MgCdZn₂Te₄ in P4̄m2, no. 115, neutral vacant tellurium site (next to 2 Mg and 2 Zn), 32-atom supercell, elemental reference states / PBE / formation energy 3.06 eV
(100) RhAuPb₄ surface in I422, no. 97, thickness t = 13.9 Å / PET-OMAD-S (machine-learned potential) / surface formation energy 0.46 J/m²
MoNbS4 in P-6m2, neutral Mo vacancy, under -1.2% of biaxial strain in the (0001) plane, 24-atom cell, from the pure elements / r²SCAN+D3(BJ) / formation energy 7.23 eV
TiSiC2 in R3m, neutral C-on-Ti antisite, 64-atom cell, from the pure elements / LDA (remark: doubtful: it includes the strain energy of another functional's geometry) / formation energy 4.32 eV
ZrNiSi2 in Pmn21, (100) surface, 9.7 Å film / PBEsol / density of states N(E) averaged over approximately E_F ± 0.2 eV 0.428 states/eV per atom
Mg₃Cd₂Be₂ZnS₈ in P2, no. 3 / PBE (remark: doubtful) / hole effective mass (harmonic mean over directions) 0.639 mₑ
MgAlB₄ in Immm, no. 71, neutral vacant aluminum site, 24 atoms/cell / r2SCAN / density of states N(E) averaged over approximately E_F ± 0.4 eV 0.200 states/eV per atom
Sn₃SiGe₄ in P3m1, no. 156 / LDA / density of states N(E) averaged over approximately E_F ± 0.4 eV 0.086 states/eV per atom
TiNbSi4 in Amm2, neutral Ti-on-Nb antisite, 30-atom cell / LAK / density of states N(E) averaged over approximately E_F ± 0.4 eV 0.349 states/eV per atom
(100) Ta₃Ga₂ surface in P4/mbm, no. 127, thickness t = 6.9 Å / PBE (remark: doubtful: it includes the strain energy of another functional's geometry) / surface formation energy 2.59 J/m²
(010) TiRuO₄ surface in Cmmm, no. 65, thickness t = 10.0 Å / PET-OMat-S (machine-learned potential) / surface formation energy 0.57 J/m²
TaSnS₄ in P2/m, no. 10, 2D form, 2-layer / PBE+D3(BJ) / work function 5.53 eV